one Sn interstitial in carbon-doped oxide (SiCOH) with one in four bridges being CH₂, charge +2, Fermi level at the gap centre, ⟨lowest-energy site⟩ averaged over the simulation cells by DFT (r2SCAN) (remark: not checked against measurements; the glass is a bond-switching model) → dissolution energy relative to bulk Sn 4.16 eV, solution energy relative to a free Sn atom 1.03 eV
interstitial Be atom in amorphous hydrogenated silicon carbonitride, a-SiCN:H, containing 39 at.% H, charge +1, Fermi level at the gap centre, ⟨lowest-energy site⟩ averaged over the simulation cells by HSE06 on r2SCAN geometries (remark: not checked against measurements; the glass is a bond-switching model; charge or spin leaves the guest in some cells) → solution energy relative to a free Be atom -2.47 eV
HfC (Fm-3m), Cu on Hf's site by optB86b-vdW on r2SCAN geometries (remark: not checked against measurements) → dissolution energy of Cu with elemental bulk Cu and Hf as reference states 7.08 eV
excess Ge atom in non-crystalline InGaZnO₄, charge +4, Fermi level at the gap centre, ⟨lowest-energy site⟩ averaged over the simulation cells by DD-PBE0 on r2SCAN geometries (remark: not checked against measurements; a learned potential made the glass) → solution energy relative to a free Ge atom -8.67 eV
hexagonal Ti₅Si₃ (P6₃/mcm, no. 193), Zn_Ti defect, most stable of the symmetry-inequivalent sites by optB86b-vdW on r2SCAN geometries (remark: not checked against measurements) → dissolution energy of Zn with elemental bulk Zn and Ti as reference states 1.77 eV
tetragonal Nb₄N₃ (I4/mmm, no. 139), Cu_N defect, most stable of the symmetry-inequivalent sites by RPBE on r2SCAN geometries (remark: not checked against measurements) → heat of solution of copper (references: bulk Cu, N₂) 5.09 eV
trigonal W₂C (P3̄1m, no. 162), Ag_W defect by DFT (r2SCAN) (remark: not checked against measurements) → dissolution energy of Ag with elemental bulk Ag and W as reference states 2.43 eV
excess V atom in non-crystalline Ti₄₂C₁₇N₄₁, relaxation started from the biggest holes in the network, averaged over sites by PBEsol on r2SCAN geometries (remark: not checked against measurements; a learned potential made the glass) → dissolution energy relative to bulk V -1.11 eV